substitutional gallium (Ga_Hf) near the interface in an amorphous HfO2-on-InGa3Zn2O8 stack, both layers amorphous, 1.5 Å into the amorphous HfO2 from interface 2, at a site bonded to 6 O / HSE06 (remark: one site in one model; a metastable level; includes a wider rearrangement of the stack; this method missed its lab check) / defect level (0/-1) above EV of a-InGa3Zn2O8: 1.25 eV / (0/-1) charge transition level below the CBM of amorphous InGa3Zn2O8: 1.61 eV / defect level (0/-1) above EV of a-HfO2: 1.18 eV / (0/-1) charge transition level below the CBM of amorphous HfO2: 4.38 eV
N_O with added H near the a-Al2O3/a-InGa3Zn2O8 interface, 2.5 Å into the amorphous InGa3Zn2O8 from interface 1 / r2SCAN (remark: one site in one model; one charge is only metastable; the glass itself may hold the carrier; the passivant doesn't stay bonded at the defect; includes a wider rearrangement of the stack; the same calculation in HSE06 missed its lab check) / defect level (+1/0) above EV of a-InGa3Zn2O8: -0.02 eV